When Ba6Pt2Si (P-3m1) is calculated with r2SCAN+rVV10, the shear modulus is 5 GPa and the Young modulus is 14 GPa.
When Cd2TeO5 (C2/c) (wavelength: 355, thickness: 2000, diameter: 80, bias: 5, gap: HSE06, bands: semilocal) is calculated with HSE06, with r2SCAN's spin-orbit correction, the calculated absorber energy bandgap (Eg) in the photodiode is 2.25 eV.
When PbU2O2 (I4/mmm) is calculated with r2SCAN, with independent particles, the Im(ñ) of the film at 365 nm is 1.53 and the film n at 365 nm is 2.03.
When RbTlCu2Ge2S6 (P4cc) is calculated with HSE, the formation energy from the elements is -0.57 eV atom⁻¹.
When MgIn (P4/mmm) is calculated with GGA-PBEsol, the density ρ is 5.14 g cm⁻³, the decomposition energy (negative if stable) is -12 meV per atom and the total density of states (TDOS) at EF is 0.38 per eV per atom.
When ordered Gd2W2.25Mo0.75O12 (R3) is calculated with HSE, the volume per atom is 23.2 Å^3/atom.
When the (110) surface of YbSn3 (Pm-3m) is calculated with r²SCAN, the surface formation energy is 0.64 J/m2.
We ran r²SCAN on Li4Al3Te6I (R3) and found that its density ρ is 3.91 g cm⁻³, its decomposition energy (negative if stable) is 3 meV per atom and its cohesive energy Ec is 3.21 eV atom⁻¹.
In the lab, Ca2BeSi2O7 (P-421m) shows a density of 3.113 g/cm³ (gugiaite, X-ray density). We ran r²SCAN on gugiaite (Ca2BeSi2O7) and found that its density ρ is 3.12 g cm⁻³, its decomposition energy (negative if stable) is -11 meV per atom and its cohesive energy Ec is 6.34 eV atom⁻¹.
We ran r²SCAN on NaLi2Zr3Se4S2 (Fddd) and found that its calculated Eg is 0.00 eV.
We ran r2SCAN+U on RbCrVO3F3 (Cc) and found that its formation energy from the elements is -2.74 eV atom⁻¹.
We ran r²SCAN on the (101) LiMgGa surface (Pnma) and found that its WF is 2.97 eV.
When Mg2HfN2 (P-3m1) (spin-orbit: if heavy) is calculated with the bands' velocities (r2SCAN, with PBEsol's spin-orbit correction), the ħω_p (r2SCAN, incl. any SOC correction) is 4.03 eV.
When Pd2P2O7 (C2/c) is calculated with r²SCAN, the total magnetic moment per atom is 0.00 μB/atom.
We ran GGA-PBEsol on La7Mg2N8 (P-3m1) and found that its formation energy from the elements is -1.25 eV atom⁻¹.
We ran r2SCAN+U on Cu2MgMn3O8 (R-3m) and found that its formation energy from the elements is -1.80 eV atom⁻¹.
When Pb4Sn2Sb2O13 (C222_1) (temperature: 300) is calculated with Boltzmann equation in the hybrid HSE06, the average lattice thermal conductivity at 300 K from the Boltzmann transport equation (HSE06) is 1.05 W/mK, the lattice thermal conductivity along the least conductive direction at 300 K (BTE, HSE06) is 1.01 W/mK, the ratio of maximum to minimum directional lattice thermal conductivity at 300 K from the Boltzmann transport equation with HSE06 is 1.06, the mean relative phonon linewidth at 300 K (BTE, HSE06) is 6.50 % and the off-diagonal share of the lattice thermal conductivity at 300 K in an HSE06 BTE calculation is 62.00 %.
When GeS (C2/m) is calculated with r2SCAN+rVV10, the decomposition energy (negative if stable) is 72 meV per atom and the total density of states (TDOS) at EF is 0.03 per eV per atom.
When Zr7NbN8 (Fm-3m) is calculated with r²SCAN, the shear modulus is 157 GPa and the Young modulus is 394 GPa.
When W11ReAlSi23Bi4 (I4/mmm) (gap: HSE06, wavelength: 365, period: 100, width: 30, height: 150) is calculated with Meep, on r2SCAN, the wire grid polarizer contrast ratio at 365 nm is 47.6 dB and the TM transmittance of the wire-grid polarizer at 365 nm is 60 %.
When Ag2In2Te3Se (C2) is calculated with r²SCAN, the total magnetic moment per atom is 0.00 μB/atom.
We ran HSE on Hg2MoO4 (P21/c) and found that its volume per atom is 19.7 Å^3/atom.
When CaGa2Si2As2 (R-3m) is calculated with r2SCAN+rVV10, without spin-orbit coupling, averaged at 300 K, over all directions, the direction-averaged hole mass is 0.16 m_0.
We ran Boltzmann transport at a constant relaxation time (r2SCAN's bands fitted to HSE06's, with spin-orbit coupling) on Na3P (Fm-3m) (temperature: 600, bands: hse06, doping: 21) and found that its (S²σ)_max for electron doping (CRTA, τ = 10 fs, T = 600 K) is 3.8 μW/(cm K²), its n-type PF_max (best axis, 600 K, τ = 10 fs) is 3.8 μW/(cm K²), its peak σS² along the most favorable axis relative to σS² along the least favorable axis at equal n-type doping (600 K) is 1.0, its Seebeck coefficient at 600 K and a hole concentration of 10²¹ cm⁻³ in the constant relaxation time approximation is 191 uV/K, its m*_cond (p = 10²¹ cm⁻³, T = 600 K) is 1.33 m_0 and its hole complexity factor at 600 K and p = 10²¹ cm⁻³ is 6.1.
We ran r²SCAN on the (010) Y7Ta3O18 surface (P-1) and found that its surface formation energy is 1.07 J/m2.
We ran r2SCAN+rVV10 on CdGeTe2 (P3m1) and found that its volume per atom is 30.7 Å^3/atom.
We ran r²SCAN on Ga3AlN4 (Pmn21) and found that its Fröhlich αe is 0.53, its binding energy of the large electron polaron is 50.4 meV, its electron large-polaron effective mass is 0.255 m_0, its Fröhlich αh is 1.29, its large hole polaron binding energy is 124.5 meV and its large-polaron mass m_pol (holes) is 2.286 m_0.
When Sn2As (P-3m1) is calculated with r2SCAN+rVV10, the total magnetic moment per atom is 0.00 μB/atom.
When fcc Ag is calculated with isotropic Eliashberg theory in r2SCAN, the isotropic Eliashberg Tc (r2SCAN, SOC-corrected where applicable) is 0.0 K.
We ran r²SCAN on Cs2Au2Cd (Immm) and found that its ratio of the two largest principal plasma energies (smaller/larger) is 0.98, its total solar absorptance of a smooth, flat surface is 52 %, its −ε1/ε2 at 1550 nm is 1.47, its R(1550 nm) is 71 % and its variation of reflectance R with polarisation at 1550 nm is 42 points.
When ordered CaSn0.5Ge0.5Te2 (Cmmm) (start: r²SCAN, carriers: holes) is calculated with G0W0@r2SCAN, the G₀W₀ quasiparticle hole mass in the direction of smallest mass is 0.05 m_0, the G0W0 hole effective mass along the heaviest direction is 0.11 m_0, the assured hole DOS mass mdh from single-shot GW is 0.08 m_0, the p-type Fermi surface complexity factor Nv*K* from G0W0 is 1.3 and the assured Nv*K* for holes from single-shot GW is 1.1.
When BO (Pnnm) is calculated with r²SCAN, the density ρ is 2.03 g cm⁻³ and the cohesive energy Ec is 6.42 eV atom⁻¹.